Simulation summary

Calculations on a neutral vacant Cl site (VCl) in InSrClBr2 (space group P2_1/m) (30-atom simulation cell) with HLE16 (remark: doubtful: a label or description may not fit the structure that was computed) yield a largest spin moment on one atom of 0.142 μB. Calculations on CuMnBiSe3 (space group P21/m) with GGA-PBEsol (remark: not the ground state) yield a largest spin moment on one atom of 4.085 μB. With rVV10, we obtain for CrSCl (space group Pmmn) a largest spin moment on one atom of 2.811 μB. With GGA-PBEsol, we obtain for the (010) surface of LiVTiSe4 (space group Cm) (6.9 Å film) a largest spin moment on one atom of 1.766 μB. With r²SCAN, we obtain for NbV2Al (space group Fm-3m) a largest spin moment on one atom of 2.066 μB. With r²SCAN, we obtain for the (10-11) facet of ReSc6O12 (space group R-3) (slab thickness = 11.7 Å) a largest spin moment on one atom of 0.482 μB. Calculations on the (11-20) surface of SrVZnF6 (space group P312) (5.4 Å film) with r²SCAN+rVV10 yield a largest spin moment on one atom of 2.317 μB. Calculations on the (11-20) facet of OsBaF6 (space group R-3) (slab thickness = 7.5 Å) with r²SCAN yield a largest spin moment on one atom of 1.152 μB. Calculations on Cr2FeSe4 (space group C2/m) with HSEsol yield a largest spin moment on one atom of 3.561 μB. When Cr2FeSe4 (C2/m) is measured, the ordered moment is 3.4 μB (monoclinic, for Fe, neutron diffraction). Calculations on a (11-20) thin film of MoBaF6 (≈11-Å-thick layer with the outermost F substituted by Br, indices in the ordered crystal's lattice basis) with GGA-PBEsol (remark: doubtful) yield a largest spin moment on one atom of 1.407 μB. Calculations on substitutional Ir on the Si site (IrSi) in β-cristobalite SiO2 (space group I-42d) (1 of 16 replaced) with GGA-PBEsol (remark: doubtful) yield a largest spin moment on one atom of 1.363 μB. With HISS, we obtain for the (100) facet of CoCuBaF6 (space group C2) (slab thickness = 11.2 Å) a largest spin moment on one atom of 2.692 μB. Calculations on substitutional As on the S site (AsS) in AcCsS2 (space group R-3m) (1 of 14 replaced) with r²SCAN (remark: doubtful) yield a largest spin moment on one atom of 0.629 μB. Calculations on substitutional Ge on the O site (Ge(O)) (site 3 of 3) in V2CaO6 (space group C2/m) (1 of 18 replaced) with SCAN (remark: doubtful: differences from other cells or methods may come from unequal k-meshes, smearings or other settings) yield a largest spin moment on one atom of 1.018 μB. Calculations on Fe (space group Fm-3m) with DFT-LDA (remark: doubtful) yield a largest spin moment on one atom of 0.000 μB. In experiments on Fe (γ (fcc), Fm-3m), the ordered moment is 0.7 μB (for Fe, approximate, metastable γ-Fe at low temperature). With PBEsol+U, we obtain for MoHf2O6 (space group C2/m) a largest spin moment on one atom of 1.978 μB.